{"compound": "BaCa4Cu2N4(110) surface", "space_group": "P4/ncc", "system": "terminated by a half layer of Ba, with CuN2 beneath", "method": "r2SCAN", "surface energy γ [J m⁻²]": 0.9}
{"compound": "Y2Hf2N3(31-1) surface", "space_group": "C2/m", "system": "Hf-terminated, with Y2N3 beneath", "method": "r2SCAN", "surface energy γ [J m⁻²]": 1.3}